First-principles data

We ran r2SCAN+rVV10 on Zn2TeSe [P-4m2] and found that its mean Bader charge (Zn) is 0.71 e, its mean Bader charge (Te) is -0.60 e and its mean Bader charge (Se) is -0.83 e.
We ran GW (G0W0 from r2SCAN) on rhombohedral CoF6Pt [R-3, rhombohedral] and found that its computed band gap is 3.09 eV.
We ran r²SCAN on tetragonal NbRu2Zn [P4/mmm, tetragonal] and found that its formation energy is -0.28 eV per atom.
When orthorhombic Ge3Ir2Mo [Pmc21, orthorhombic] is calculated with r²SCAN, the plasma frequency is 2.98 eV, the rms Fermi velocity is 2.59 ×10⁵ m/s, the resistivity times mean free path is 16.3 ×10⁻¹⁶ Ω m², the lowest plasma frequency is 1.94 eV, the highest plasma frequency is 3.89 eV and the resistivity times mean free path along best axis is 11.0 ×10⁻¹⁶ Ω m².
We ran r²SCAN on tetragonal Ca2Rh5Si2Zn [P4/mbm, tetragonal] and found that its volume is 15.7 Å³ per atom.
When hexagonal AsB2InNb4 [P-6m2, hexagonal] is calculated with r²SCAN, the shear modulus is 105 GPa, the Young's modulus is 260 GPa, the Poisson ratio is 0.24, the density is 7.68 g/cm³, the hydrostatic bulk modulus is 167 GPa and the universal anisotropy index is 0.22.
We ran r²SCAN on orthorhombic CrPtRh4 [Pmmm, orthorhombic] and found that its sizes of spin moments (with spin-orbit coupling, Cr) is 2.64 μB.
We ran r²SCAN on SrCaCuAu [Amm2] and found that its mean Bader basin volume (Sr) is 21.1 Å³, its mean Bader basin volume (Ca) is 16.8 Å³, its mean Bader basin volume (Cu) is 30.6 Å³ and its mean Bader basin volume (Au) is 38.2 Å³.
When La3Cu2Sn4 [C2/m] is calculated with r²SCAN, the interband ε2 (0.5 eV) is 24, the interband ε2 (0.75 eV) is 19, the interband ε2 (1 eV) is 25, the interband ε2 (1.25 eV) is 28, the interband ε2 (1.5 eV) is 24 and the interband ε2 (2 eV) is 15.
When orthorhombic BiF8Hg2K [Pmmm, orthorhombic] is calculated with r²SCAN, the energy above hull is 36 meV/atom, the cohesive energy is 3.09 eV/atom, the density is 7.26 g/cm³ and the formation energy with spin-orbit coupling is -2.106 eV/atom.
We ran r2SCAN+rVV10 on monoclinic AcCs2ScSe4 [P2/m, monoclinic] and found that its formation energy is -1.93 eV per atom.
We ran r²SCAN on monoclinic Fe3RhSb8 [P2/m, monoclinic] and found that its electrons per atom (filled shells, Fe 3d) is 6.9, its band centre from the Fermi level (filled shells, Fe 3d) is -2.08 eV, its electrons per atom (filled shells, Rh 4d) is 8.5, its band centre from the Fermi level (filled shells, Rh 4d) is -2.84 eV, its electrons per atom (filled shells, Sb 5s) is 1.7 and its band centre from the Fermi level (filled shells, Sb 5s) is -9.40 eV.
We ran HSE06 on Na2CuAlAs2 [Ibam] and found that its computed least direct gap is 1.42 eV and its computed band gap with spin-orbit coupling is 1.41 eV.
When vacancy-ordered double perovskite Br6Rb2Ti is calculated with r2SCAN+rVV10, the electrons per atom (filled shells, Rb 4p) is 6.0, the band centre from the valence band top (filled shells, Rb 4p) is -9.40 eV, the electrons per atom (filled shells, Ti 3d) is 2.5, the electrons per atom (filled shells, Br 4p) is 5.5 and the band centre from the valence band top (filled shells, Br 4p) is -1.62 eV.
We ran r2SCAN+U on tavorite FeHLiO5P and found that its elastic constant (C44) is 72.9 GPa, its elastic constant (C55) is 60.2 GPa, its elastic constant (C66) is 57.0 GPa, its elastic constant (C14) is 1.7 GPa, its elastic constant (C15) is 5.5 GPa and its elastic constant (C16) is -4.3 GPa.
We ran r2SCAN+rVV10 on K2AgSn3S8 [R3m] and found that its electrons per atom (filled shells, Sn 5p) is 2.0, its electrons per atom (filled shells, S 3p) is 4.7 and its band centre from the Fermi level (filled shells, S 3p) is -2.86 eV.